Calculated properties

P (phosphorus) [Cmce], black phosphorus structure, a < c < b, shear on (010) along [101], other stresses relaxed / r2SCAN+rVV10 / gap between the layers (at 14% shear strain) 3.286 Å / gap between the layers (at 15.8% shear strain) 3.305 Å / gap between the layers (at 17.5% shear strain) 3.323 Å